tetragonal LaBiOS2, neutral vacancy on the sulfur sublattice (V_S) | r2SCAN+D4 | change in net spin moment caused by a single vacancy 0.00 μ_B